Si₉Sn₇ [R3m], -3% (0001) biaxial strain by DFT (LDA) → volume 23.9 Å³ per atom
rock-salt PbTe [Fm-3m] by DFT-PBEsol → bulk modulus 45 GPa [observed: bulk modulus 38.9 GPa (NaCl-type, 298 K, X-ray diffraction)]